compound & space group & method & remark & heat of formation [eV per atom] \\
\hline
Tl2SnPbI6 & P4/mmm & PBE & doubtful: it includes the strain energy of another functional's geometry & -0.62 \\
LiBSiSe4 & I-4 & LDA & doubtful: it includes the strain energy of another functional's geometry & -0.49 \\